[HSE06] Sr2Cu in I4/mmm, (1 1 0) face, 8.0 Å thick layer: vacuum work function = 2.5 eV
[r²SCAN+rVV10+SOC] Ba2MgSn6 in P-3m1, (10-10) face, 18.0 Å thick layer: vacuum work function = 2.9 eV
[TM] ScBiSe in P4/nmm, (1 1 0) face, 10.8 Å thick layer: vacuum work function = 3.6 eV
[r2SCAN] BaRuPF in P4/nmm, (1 0 1) face, 11.2 Å thick layer: vacuum work function = 3.6 eV
[HSE06] TaSiP, (100)-oriented film, ~8 Å thick, indexed on the ordered crystal's axes, outermost Ta replaced by V (remark: doubtful): vacuum work function = 5.0 eV
[HSE12s+SOC] Y3PtIn3Sn2, (10-10)-oriented film, ~13 Å thick, indexed on the ordered crystal's axes, outermost Sn replaced by Si: vacuum work function = 3.3 eV
[PBEsol] Yb3AuIn3Ge2 in P-62m, (10-10) face, 6.3 Å thick layer: vacuum work function = 3.6 eV
[PBEsol] Mg2YPd in Cmcm, (0 0 1) face, 16.5 Å thick layer: vacuum work function = 3.3 eV
[PBEsol] CrAl, (110)-oriented film, thickness ~11 Å, Ga replacing the outermost Al atoms (remark: doubtful): vacuum work function = 4.3 eV
[HSE06] NbAuAl in P-6m2, (11-20) surface, 10.9 Å film (remark: doubtful: the smearing may have much effect on the result): vacuum work function = 4.7 eV
[PBEsol] ruthenium monoboride (RuB) in Immm, (0 1 0) face, 9.8 Å thick layer: vacuum work function = 5.5 eV
[LDA] AgBrCl, neutral Ag vacancy in a sheet, 36-atom cell: vacuum work function = 6.6 eV
[HSE06] LaPtAuSi2 in P4/nmm, (1 0 0) face, 12.9 Å thick layer: vacuum work function = 4.1 eV
[AM05] Rh5Cu in C2/m, (1 1 0) face, 6.8 Å thick layer: vacuum work function = 4.4 eV
[r2SCAN] Hf3IrAl3Si2 in P-62m, (10-10) surface, 22.7 Å film: vacuum work function = 3.6 eV
[r2SCAN] TiCoNi2Al2, (010)-oriented film, ~12 Å thick, indexed on the ordered crystal's axes, outermost Al replaced by Ge: vacuum work function = 4.8 eV
[WC] TiNb2Zn6 in P6/mmm, (10-10) face, 12.6 Å thick layer: vacuum work function = 4.4 eV
[SOGGA] YScCu in I4mm, (1 1 0) face, 14.1 Å thick layer: vacuum work function = 3.1 eV
[r²SCAN+SOC] La3PSe2 in Immm, (0 0 1) face, 6.4 Å thick layer (remark: doubtful): vacuum work function = 2.5 eV
[PBEsol] SrPdP in I41md, (1 0 0) face, 10.5 Å thick layer: vacuum work function = 3.3 eV
[PBEsol] RaRhF6 in R-3m, (11-20) surface, 7.6 Å film: vacuum work function = 6.9 eV
[HSE06] Ti6C5O in C2/m, (0 1 0) face, 13.6 Å thick layer: vacuum work function = 3.9 eV
[PBEsol] copper niobate (CuNb2O6), (100)-oriented film, ~11 Å thick, indexed on the ordered crystal's axes, outermost O replaced by Se: vacuum work function = 5.4 eV
[HSE06] Rh5Ni, (110) film, about 8 Å thick ({100} on the underlying cubic axes), with Pd for the outermost Ni: vacuum work function = 5.2 eV